| crystal | space group | method | result |
|---|---|---|---|
| beta-ZnP2O6 | - | r²SCAN | Kurtz–Perry effective second-harmonic generation coefficient dKP 0.26 pm/V; largest second-harmonic generation d coefficient for all-parallel polarisations 0.41 pm/V; Miller δ 0.081 pm/V |
| Ba(PF6)2 | P1 | r²SCAN | Kurtz–Perry effective second-harmonic generation coefficient dKP 0.28 pm/V; largest second-harmonic generation d coefficient for all-parallel polarisations 0.41 pm/V; Miller δ 0.324 pm/V |
| AgHgAsS3 | Cc | r²SCAN | Kurtz–Perry effective second-harmonic generation coefficient dKP 37.5 pm/V; largest second-harmonic generation d coefficient for all-parallel polarisations 56.9 pm/V; Miller δ 0.102 pm/V |
| Zn(NH3)CO3 | Pna2_1 | r²SCAN | Kurtz–Perry effective second-harmonic generation coefficient dKP 0.55 pm/V; largest second-harmonic generation d coefficient for all-parallel polarisations 0.86 pm/V; Miller δ 0.180 pm/V |
| Cu2ZnSiSe4 | Pmn2_1 | r²SCAN | Kurtz–Perry effective second-harmonic generation coefficient dKP 17.9 pm/V; largest second-harmonic generation d coefficient for all-parallel polarisations 43.1 pm/V; Miller δ 0.052 pm/V |
| ordered In0.125Ga0.875N | Cm | r²SCAN | Kurtz–Perry effective second-harmonic generation coefficient dKP 2.11 pm/V; largest second-harmonic generation d coefficient for all-parallel polarisations 3.05 pm/V; Miller δ 0.020 pm/V |
| ZnGa2Se3S | P1 | r²SCAN | Kurtz–Perry effective second-harmonic generation coefficient dKP 25.3 pm/V; largest second-harmonic generation d coefficient for all-parallel polarisations 37.5 pm/V; Miller δ 0.158 pm/V |
| Cu2MgSiTeSe3 | Cm | r²SCAN | Kurtz–Perry effective second-harmonic generation coefficient dKP 30.2 pm/V; largest second-harmonic generation d coefficient for all-parallel polarisations 62.2 pm/V; Miller δ 0.098 pm/V |
| RbGeB3O7 | Pna21 | r²SCAN | Kurtz–Perry effective second-harmonic generation coefficient dKP 0.62 pm/V; largest second-harmonic generation d coefficient for all-parallel polarisations 1.19 pm/V; Miller δ 0.197 pm/V |
| BiTa7O19 | P6_322 | r²SCAN | Kurtz–Perry effective second-harmonic generation coefficient dKP 0.00 pm/V; largest second-harmonic generation d coefficient for all-parallel polarisations 0.00 pm/V |
| Sr6Bi2O11 | P1 | r²SCAN | Kurtz–Perry effective second-harmonic generation coefficient dKP 2.38 pm/V; largest second-harmonic generation d coefficient for all-parallel polarisations 5.00 pm/V; Miller δ 0.103 pm/V |
| Y2AlF9 | P-3m1 | r²SCAN | Kurtz–Perry effective second-harmonic generation coefficient dKP 0.00 pm/V; largest second-harmonic generation d coefficient for all-parallel polarisations 0.00 pm/V |
| Mg4CdS5 | I-4m2 | r²SCAN | Kurtz–Perry effective second-harmonic generation coefficient dKP 2.76 pm/V; largest second-harmonic generation d coefficient for all-parallel polarisations 3.78 pm/V; Miller δ 0.097 pm/V |
| Ag3PS4 | P-43n | r²SCAN | Kurtz–Perry effective second-harmonic generation coefficient dKP 13.4 pm/V; largest second-harmonic generation d coefficient for all-parallel polarisations 18.3 pm/V; optical refractive index 2.587; Miller δ 0.073 pm/V |
| ordered CdSe0.5S0.5 | P-4m2 | r²SCAN | Kurtz–Perry effective second-harmonic generation coefficient dKP 18.8 pm/V; largest second-harmonic generation d coefficient for all-parallel polarisations 25.7 pm/V; Miller δ 0.150 pm/V |
| MgCd2S3 | Imm2 | r²SCAN | Kurtz–Perry effective second-harmonic generation coefficient dKP 7.63 pm/V; largest second-harmonic generation d coefficient for all-parallel polarisations 10.5 pm/V; Miller δ 0.140 pm/V |
| La3AsS6 | Cmc2_1 | r²SCAN | Kurtz–Perry effective second-harmonic generation coefficient dKP 28.8 pm/V; largest second-harmonic generation d coefficient for all-parallel polarisations 66.5 pm/V; Miller δ 0.213 pm/V |
| K3B6O10Br | R3m | r²SCAN | Kurtz–Perry effective second-harmonic generation coefficient dKP 0.79 pm/V; largest second-harmonic generation d coefficient for all-parallel polarisations 1.11 pm/V; Miller δ 0.239 pm/V |
| SrScPO | Pmc21 | r²SCAN | Kurtz–Perry effective second-harmonic generation coefficient dKP 13.0 pm/V; largest second-harmonic generation d coefficient for all-parallel polarisations 28.0 pm/V; Miller δ 0.144 pm/V |
| ZnAlON | Pmc2_1 | r²SCAN | Kurtz–Perry effective second-harmonic generation coefficient dKP 3.74 pm/V; largest second-harmonic generation d coefficient for all-parallel polarisations 6.75 pm/V; Miller δ 0.114 pm/V |
| RbCd(CO3)F | P-6c2 | r²SCAN | Kurtz–Perry effective second-harmonic generation coefficient dKP 1.90 pm/V; largest second-harmonic generation d coefficient for all-parallel polarisations 2.75 pm/V; Miller δ 0.504 pm/V |
| Na2PdS2 | Cmc21 | r²SCAN | Kurtz–Perry effective second-harmonic generation coefficient dKP 20.6 pm/V; largest second-harmonic generation d coefficient for all-parallel polarisations 36.9 pm/V; Miller δ 0.157 pm/V |
| Mg2AlVO6 | R3 | r²SCAN | Kurtz–Perry effective second-harmonic generation coefficient dKP 8.96 pm/V; largest second-harmonic generation d coefficient for all-parallel polarisations 17.9 pm/V; Miller δ 0.152 pm/V |
| Bi10O12(SeO4)3 | C2 | r²SCAN | Kurtz–Perry effective second-harmonic generation coefficient dKP 1.08 pm/V; largest second-harmonic generation d coefficient for all-parallel polarisations 1.93 pm/V; Miller δ 0.021 pm/V |